Within PET-MAD-S 1.6 (machine-learned potential), a silver atom occupying a palladium lattice site (AgPd) (4-fold site) in Al2 La1 Pd2 (P4/nmm) (1 in 16) is found to have an energy of substitution of 1.26 eV.

A bismuth atom occupying a silver lattice site (BiAg) in Ag1 F6 Rh1 (R-3) (1 in 4) was studied in PBEsol, where its energy of substitution equals -4.53 eV.

Within HSE06, a silver atom occupying a nickel lattice site (AgNi) (6-fold site) in Al1 Hf1 Ni1 (P-62m) (1 in 9) (remark: doubtful: it includes the strain energy of another functional's geometry) is found to have an energy of substitution of 2.13 eV.

A hafnium atom occupying a zirconium lattice site (HfZr) (8-fold site) in Mn1 Rh3 Zr4 (P4/mmm) (1 in 16) was studied in HSE06, where its energy of substitution equals -0.18 eV.

Zn substituting for In (site 3 of 5) in In5AlN5As (P1) (1 in 10) was studied in SG4 (remark: doubtful: it includes the strain energy of another functional's geometry), where its energy of substitution equals 0.44 eV.

A selenium atom occupying a phosphorus lattice site (SeP) (site 2 of 2) in P3 S4 Sc8 (C2/m) (1 in 6) was studied in AM05 (remark: doubtful: it includes the strain energy of another functional's geometry), where its energy of substitution equals -0.15 eV.

A zinc atom occupying a gallium lattice site (ZnGa) in Ga1 In2 P3 (P2₁) (1 in 4) was studied in PET-MAD-S 1.6 (machine-learned potential), where its energy of substitution equals 0.59 eV.

Ge substituting for As (site 1 of 2) in Al3PAs2 (P63mc) (1 in 16) was studied in PBEsol, where its energy of substitution equals 1.73 eV.

A silver atom occupying a copper lattice site (AgCu) (site 1 of 2) in permingeatite (Cu₃SbSe₄) (1 in 12) was studied in r²SCAN, where its energy of substitution equals 0.28 eV.

A chlorine atom occupying a fluorine lattice site (ClF) (2-fold site) in Ag1 F6 Na1 Tl2 (R3) (1 in 18) was studied in r²SCAN+D4 (remark: doubtful: it includes the strain energy of another functional's geometry), where its energy of substitution equals 1.36 eV.

Within HSE06, a cadmium atom occupying an aluminum lattice site (CdAl) in Ag3 Al1 (C2/m) (1 in 8) (remark: doubtful: it includes the strain energy of another functional's geometry) is found to have an energy of substitution of -0.08 eV.

Within rev-vdW-DF2, a scandium atom occupying a tantalum lattice site (ScTa) in 2H-TaSe₂ (P6₃/mmc) (1 in 8) is found to have an energy of substitution of -0.97 eV.

Within SOGGA11, a nickel atom occupying a chromium lattice site (NiCr) in Cr1 Mn4 W1 (F-43m) (1 in 4) is found to have an energy of substitution of 0.00 eV.

Within r²SCAN, a tantalum atom occupying a titanium lattice site (TaTi) in Ir7 Si6 Ti4 (Im-3m) (1 in 8) is found to have an energy of substitution of 1.46 eV.

Within PBEsol+D3(BJ), a cadmium atom occupying an aluminum lattice site (CdAl) (site 2 of 5) in ordered Ga₀.₃₇₅Al₀.₆₂₅As (Pm) (1 in 10) (remark: doubtful: it includes the strain energy of another functional's geometry) is found to have an energy of substitution of 1.52 eV.

Within r²SCAN+rVV10, a tin atom occupying a gallium lattice site (SnGa) (next to 3 As and 1 P) in ordered Ga₀.₆Al₀.₄P₀.₄As₀.₆ (C2) (1 in 9) (remark: doubtful: it includes the strain energy of another functional's geometry) is found to have an energy of substitution of 1.92 eV.